{"compound": "tetragonal HoCo9In2", "space_group": "No. 127", "method": "DFT-PBE", "atomic volume [Å³/atom]": 13.7}